Computed values

OH-terminated α-cristobalite SiO₂(101) (single silanols, 4.9 OH/nm²), reaction O-H* + Ru(EtCp)2 → O-Ru(EtCp)* + EtCpH (Ru(EtCp)2 = bis(ethylcyclopentadienyl)ruthenium) at a full inhibitor layer of (dimethylamino)trimethylsilane (bound by SiMe3(NMe2) + H* → SiC3H9* + C2H7N; 2.5 per nm²), less one molecule per cell,, supercell area of 1.63 nm² by rev-vdW-DF2//r2SCAN+rVV10 (remark: not checked against measurements; from a constrained structure, not a true saddle) → ΔE‡ relative to the separated reactants 1.67 eV, activation barrier from the adsorbed state 2.41 eV